DFT results

[r²SCAN+rVV10] RbAuH [Cmmm]: C11 = 48.3 GPa, C12 = 6.9 GPa, C13 = 6.4 GPa, C22 = 41.2 GPa, C23 = 18.0 GPa, C33 = 26.0 GPa
[r²SCAN] Ti2MoC2 [C2/m]: volume per atom = 11.8 A^3/atom